Simulation summary

[DFT (PBEsol)] interstitial O in a stack of monoclinic HfO2(010) between TiN(001) electrodes, 2.1 Å from the electrode's outer plane at interface 1, 9.4×10¹³ per cm² (remark: one site in one model; the defect moves or rebonds away from this site; includes another atom's leaving its site; includes a wider rearrangement of the stack; not checked against measurements): defect formation energy at the electrode Fermi level, referenced to O2 molecules = -5.50 eV